DFT results

Q: What does DFT-r2SCAN give for the N_O substitutional defect near the amorphous SiO2–amorphous InGaZnO4 interface, model 2 (at a depth of 1.5 Å in amorphous InGaZnO4 from interface 1) (remark: one site in one model; a metastable level in HSE06; the glass itself may hold the carrier; the same calculation in HSE06 missed its lab check)?
A: The +2/+1 CTL referenced to the VBM of amorphous InGaZnO4 is 0.16 eV.